Simulation summary

r2SCAN+rVV10 run on monoclinic AuHgRbSe2 (P2/c) finished: mean atomic volume = 29.9 Å^3/atom
r²SCAN run on tetragonal CoUAs2 (P4/nmm) finished: ħω_p = 3.63 eV, Fermi velocity vF (rms) = 3.99 ×10⁵ m/s, λ × ρ0 = 22.0 ×10⁻¹⁶ Ω m², plasma frequency along the direction where it is lowest = 1.33 eV, maximum Drude plasma frequency = 4.34 eV, ρλ along the most favorable axis = 16.1 ×10⁻¹⁶ Ω m²